Computed values

We ran PBEsol on a (0001)-oriented surface of AuCu$_{3}$O$_{2}$ (R$\bar{3}$m, No. 166) (8.7 Å thick film) and found that its surface energy is 0.52 J/m2.
In experiments on the (110) surface of GaAs (F-43m), the surface energy is 0.76 J/m² (single crystal, (110) face, double cantilever beam). When a (1 1 0)-oriented surface of ZB gallium(III) arsenide (8.1 Å thick film) is calculated with PBE, the surface energy is 0.56 J/m2.
When a (1 1 0)-oriented surface of ordered NaBr$_{0.5}$Cl$_{0.5}$ (P4/mmm, No. 123) (14.4 Å thick film) is calculated with PET-OMAD-S (machine-learned potential), the surface energy is 0.14 J/m2.
When a (1 0 0)-oriented surface of FeCo$_{4}$ (C2/m, No. 12) (3.6 Å thick film) is calculated with PBE (remark: doubtful: it includes the strain energy of another functional's geometry), the surface energy is 2.88 J/m2.
We ran PBEsol on a (11$\bar{2}$0)-oriented surface of RhPt (R$\bar{3}$m, No. 166) (9.5 Å thick film) and found that its surface energy is 2.52 J/m2.
When a (10$\bar{1}$0)-oriented surface of hexagonal zirconium ruthenium phosphide (11.1 Å thick film) is calculated with r2SCAN (remark: doubtful: it includes the strain energy of another functional's geometry), the surface energy is 2.38 J/m2.
We ran PBE on the (110) surface of B2 NiAl (Pm-3m) (10.1 Å film) (remark: doubtful: it includes the strain energy of another functional's geometry) and found that its surface energy is 1.55 J/m2.
We ran MACE-MPA-0 (machine-learned potential) on a (11$\bar{2}$0)-oriented surface of AgScS$_{2}$ (R3m, No. 160) (7.5 Å thick film) and found that its surface energy is 0.47 J/m2.
We ran r2SCAN on the (001) surface of rutile VO2 (P42/mnm) (5.6 Å film) and found that its surface energy is 1.27 J/m2.
We ran MACE-MPA-0 (machine-learned potential) on a (0 1 0)-oriented surface of NbWB$_{2}$ (Amm2, No. 38) (9.6 Å thick film) and found that its surface energy is 3.27 J/m2.
When a (0 1 0)-oriented surface of ordered Hf$_{0.5}$Ti$_{0.5}$Si (Pmc2$_{1}$, No. 26) (10.3 Å thick film) is calculated with optB88-vdW (remark: doubtful: it includes the strain energy of another functional's geometry), the surface energy is 2.47 J/m2.
We ran r2SCAN on a (11$\bar{2}$0)-oriented surface of delta-tungsten mononitride (8.5 Å thick film) and found that its surface energy is 1.83 J/m2.
We ran PW91+U on a (11$\bar{2}$0)-oriented surface of ordered Cd$_{0.5}$Zn$_{0.5}$Se (P3m1, No. 156) (4.1 Å thick film) (remark: doubtful: it includes the strain energy of another functional's geometry) and found that its surface energy is 0.19 J/m2.
We ran PET-MAD-S 1.6 (machine-learned potential) on a (1 1 0)-oriented surface of rocksalt silver(I) chloride (11.9 Å thick film) and found that its surface energy is 0.39 J/m2.
We ran SevenNet-l3i5 (machine-learned potential) on the (010) surface of MnCoP (Pnma) (5.1 Å film) and found that its surface energy is 1.88 J/m2.
We ran PBE on the (100) surface of rutile GeO2 (P42/mnm) (9.0 Å film) and found that its surface energy is 0.79 J/m2.
We ran EAM (force field) on a (11$\bar{2}$0)-oriented surface of L1₁-ordered PtCu (9.6 Å thick film) and found that its surface energy is 2.61 J/m2.
We ran PET-OMAD-S (machine-learned potential) on the (11-20) surface of ScAlAs2 (R-3m) (5.7 Å film) and found that its surface energy is 1.19 J/m2.
When a (1 0 0)-oriented surface of TiTaSi$_{4}$ (Pmma, No. 51) (3.6 Å thick film) is calculated with PW91 (remark: doubtful: it includes the strain energy of another functional's geometry), the surface energy is 1.61 J/m2.
Experimentally, MgO (Fm-3m) has a surface energy of 1.2 J/m² (single crystal, solid-vapour). When a (1 1 0)-oriented surface of B1 magnesia (14.9 Å thick film) is calculated with r2SCAN, the surface energy is 2.48 J/m2.
We ran EAM (force field) on a (0 1 0)-oriented surface of AgAu$_{2}$ (Immm, No. 71) (10.2 Å thick film) and found that its surface energy is 1.03 J/m2.
When a (1 0 1)-oriented surface of ordered Pb$_{2}$Si$_{0.5}$Ge$_{0.5}$ (P4/mmm, No. 123) (16.6 Å thick film) is calculated with SevenNet-0 (machine-learned potential), the surface energy is 0.25 J/m2.
We ran PBE on a (0 1 0)-oriented surface of HfZrCN (P2$_{1}$/m, No. 11) (8.1 Å thick film) (remark: doubtful: it includes the strain energy of another functional's geometry) and found that its surface energy is 3.15 J/m2.
When the (0001) surface of Ga2Se3 (P6122) (12.8 Å film) is calculated with PBEsol, the surface energy is 0.11 J/m2.